{"compound": "LaGaAl2O6", "space_group": "P-1", "method": "r2SCAN meta-GGA", "computed energy gap [eV]": 4.12}
{"compound": "SrMg2As2 (11-20)", "space_group": "P-3m1", "system": "13.2 Å film", "method": "DFT-LDA", "IP [eV]": 4.46}
{"compound": "Sr3Ga4 (100)", "space_group": "Immm", "system": "8.6 Å film", "method": "DFT (PBEsol)", "WF [eV]": 3.05}
{"compound": "Be2Zn3SSe4", "space_group": "Cm", "method": "WC", "hole eff. mass (directional harmonic avg.) [mₑ]": 0.339}
{"compound": "ZrNbSn2S8", "space_group": "Pm", "system": "Al substituting for Sn (Al_Sn) (site 2 of 2), 1 in 8", "method": "rVV10", "D(E) averaged from about 0.4 eV below to about 0.4 eV above EF [states/eV per atom]": 0.215}
{"compound": "PtSbSe", "space_group": "Pmn21", "system": "(110) surface, 9.6 Å film", "method": "r2SCAN+D3(BJ)", "specific surface energy [J/m2]": 0.65}
{"compound": "SiC2N4", "space_group": "Pn-3m", "system": "Au substituting for Si (Au_Si), 1 in 8", "method": "HSE06 hybrid DFT", "computed largest energy gap near the Fermi level [eV]": 4.332, "net spin magnetization integrated over the cell [μB]": 3, "largest on-site spin moment [μB]": 0.864}
{"compound": "TaPt2SSe5", "space_group": "Cm", "system": "neutral Pt vacancy (next to 1 S and 5 Se), 36-atom cell", "method": "DFT-LDA", "D(E) averaged from about 0.4 eV below to about 0.4 eV above EF [states/eV per atom]": 0.325}